## rhombohedral AsBeCs₂PRb₂ (R3m), +1.5% biaxial strain in the (0001) plane
DD-r2SCANH results
calculated energy gap: 2.07 eV

## rhombohedral cadmium scandium oxide (Cd₂Sc₂O₅) (R3m)
MACE-MPA-0 (machine-learned potential) results
second-order elastic constant C44: 18.57 GPa
Voigt-Reuss-Hill Poisson ratio ν_VRH: 0.391
isotropic aggregate V_P: 5.663 km/s
v_t (polycrystal): 2.400 km/s
elastic Debye temperature θ_D: 332.7 K